Simulation summary

formula, space group, functional, remark, enthalpy of mixing ΔH_mix from the Pmm2 end members GeSi3 and SnSi3 [meV per atom]
SnGeSi6, "Pm, no. 6", WC, doubtful: it includes the strain energy of another functional's geometry, 8.801